Calculated properties

Compound & System & Method & Remark & Single stable charge state over the full range of E_F in the Si gap [e] \\
\hline
Ge on Si's site near the interface of HfO2/SiO2 on Si(001) & in amorphous HfO2, 0.2 Å from the first SiO2/HfO2 interface (interface 2), site coordinated by 4 O & HSE06 & one site in one model; shallow levels aren't counted & 0.00 \\
N vacancy with added OH near the Si3N4/Si(001) interface & depth in Si = 0.1 Å, relative to interface 1 & TASK & one site in one model; shallow levels aren't counted; the passivant doesn't stay bonded at the defect & 0.00 \\